Calculated properties

rhombohedral YOF, Se_O center by DD-RSH-CAM => d_min(Se–Y), q = -1 2.59 Å, Se dopant offset from the lattice site at q = -1 0.49 Å, d_min(Se–Y), q = -2 2.60 Å, Se dopant offset from the lattice site at q = -2 0.50 Å, d_min(Se–Y), q = -3 2.62 Å, Se dopant offset from the lattice site at q = -3 0.51 Å